{"compound": "ScZrRuCo intermetallic", "space_group": "F-43m", "system": "(110)-oriented surface, 8.9 Å film", "method": "PET-OMat-S (machine-learned potential)", "specific surface energy [J m-2]": 1.73}
{"compound": "tantalum ruthenium rhodium germanide (TaRuRhGe)", "space_group": "I-4m2", "system": "(100)-oriented surface, 8.0 Å film", "method": "DFT (r2SCAN)", "workfunction [eV]": 4.59}
{"compound": "HfNb3Pt4Ge4", "space_group": "Pm", "method": "MACE-MPA-0 (machine-learned potential)", "compression modulus [GPa]": 211}
{"compound": "Cd2SnO4", "space_group": "Pbam", "method": "DFT (LDA)", "calculated maximum gap around the Fermi energy [eV]": 0.321, "calculated highest occupied to lowest unoccupied eigenvalue gap [eV]": 0.321}
{"compound": "magnesium orthosilicate (Mg2SiO4)", "space_group": "Fddd", "system": "(001)-oriented surface, 8.1 Å film", "method": "DFT (r2SCAN)", "calculated bandgap [eV]": 3.95, "experimental value": "bulk Mg2SiO4 (forsterite, olivine, Pnma): band gap 8.8 eV (approximate)"}
{"compound": "cobalt platinum selenide (CoPtSe4)", "space_group": "P2/m", "method": "optPBE-vdW", "min. optical phonon freq. at Γ (imag. as negative) [cm^-1]": 105.0}
{"compound": "magnesium aluminum oxide (MgAl10O16)", "space_group": "R3m", "system": "point defect H_{O} (site 1 of 8), 1 in 16", "method": "GW (G₀W₀@r2SCAN)", "calculated maximum gap around the Fermi energy [eV]": 3.298, "calculated highest occupied to lowest unoccupied eigenvalue gap [eV]": 2.281}
{"compound": "Ge3O8Zn2", "space_group": "C2/m", "system": "(100)-oriented surface, 9.6 Å film", "method": "hybrid DFT (HSE06)", "specific surface energy [J m-2]": 0.49}